DFT results

Calculations on a Zn atom (bonded to 5 O at 1.92 to 2.38 Å) in a-InGaZnO4 obtained at a quenching rate of 3 K ps⁻¹ (undefected host, quenched structure no. 3) with HSE06 on r2SCAN geometries (remark: such values missed their lab check; a learned potential made the glass) yield a ⁶⁷Zn NQCC (C_Q) of -22.8 MHz.